* cubic europium polonide (space group No. 225): r²SCAN+rVV10 CIE 1976 lightness 56, CIELAB a* 0.00, CIE 1976 b* coordinate -9, C* value in CIELAB color space 9
* Na5TlSn3 (space group P21/c): r2SCAN meta-GGA calculated smallest direct gap 0.54 eV, calculated band gap including spin-orbit coupling 0.44 eV
* TaGa2 (space group I41/amd): r2SCAN meta-GGA unscreened Drude plasma energy 3.24 eV, minimum Drude plasma frequency over polarization directions 2.35 eV, ħω of the lowest plasmon 18.02 eV, solar-weighted absorptance of an optically thick sample 44 %, visible light transmission (VLT) through a 10 nm film 19 %, spectral width of the indefinite-permittivity range 0.00 eV
* tetragonal Mg2BaSi2 (space group No. 139): r2SCAN meta-GGA Ba 5d projected DOS at the Fermi level (states/eV per Ba atom) 0.24, Si 3p projected DOS at the Fermi level (states/eV per Si atom) 0.19
* K3Sr(CO3)(PO4) (space group P21/m): r2SCAN meta-GGA phosphorus electric field gradient (Vzz) 0.33 ×10²¹ V/m², P quadrupolar asymmetry parameter ηQ 0.24
* Cs2Ag2ZrS4 (space group C222): r²SCAN+rVV10 closest Zr–S contact distance 2.43 Å, closest Ag–S contact distance 2.58 Å, closest Cs–S contact distance 3.58 Å
* VMn2Fe (space group F-43m): r2SCAN meta-GGA mean Bader charge on vanadium atoms 0.63 e, mean Bader charge on manganese atoms -0.06 e, mean Bader charge on iron atoms -0.51 e
* triclinic C15H14O4S (space group No. 2): r²SCAN+rVV10 shifted to the HSE06 gap refractive index at 589 nm nearly normal to the bc plane 1.72, principal refractive index at 589 nm (axis inclined 9° to c) 1.80, n(589 nm, E nearly ⊥ ac) 1.96
* monoclinic TiTe2O6 (space group No. 14): r2SCAN meta-GGA electron effective mass 1.10 m0
* Fe2InCl8 (space group Cm): r²SCAN+U+rVV10 closest Fe–Cl contact distance 2.14 Å, closest In–Cl contact distance 2.46 Å
* tetragonal Rh5HfAs (space group No. 123): r2SCAN meta-GGA CIE 1976 lightness 78, CIELAB a* 1, CIE 1976 b* coordinate -5, C* value in CIELAB color space 5
* orthorhombic Al3Cu2FeZr2Hf (space group No. 38): r2SCAN meta-GGA mean Bader basin volume V_Bader of Hf 15.3 Å³, mean Bader basin volume V_Bader of Zr 15.1 Å³, mean Bader basin volume V_Bader of Fe 24.6 Å³, mean Bader basin volume V_Bader of Cu 22.1 Å³, mean Bader basin volume V_Bader of Al 10.9 Å³